{"compound": "RuO(OH)(ads) → RuO(ads) + OH(ads) on Ru(10-15)", "method": "harmonic transition-state theory on RPBE//rev-vdW-DF2", "remark": "the barrier may be too low, as DFT didn't follow the whole path", "log10 of the forward rate constant in s⁻¹ (200 °C)": 9.8, "log10 of the forward rate constant in s⁻¹ (300 °C)": 10.3, "log10 of the forward rate constant in s⁻¹ (400 °C)": 10.7, "log10 of the backward rate constant in s⁻¹ (300 °C, per site at unit coverages)": 5.5}
{"compound": "elementary step CH3CH2C(O)CHCHCCHCH* + * → CH3CH2C(O)CCHCCHCH* + H* on Mo(110)", "method": "harmonic transition-state theory on rev-vdW-DF2", "remark": "this method missed its lab check on barriers", "log10 of the forward rate constant in s⁻¹ (200 °C)": 10.7, "log10 of the forward rate constant in s⁻¹ (300 °C)": 11.2, "log10 of the forward rate constant in s⁻¹ (400 °C)": 11.5, "log10 of the backward rate constant in s⁻¹ (300 °C, per site at unit coverages)": 5.5}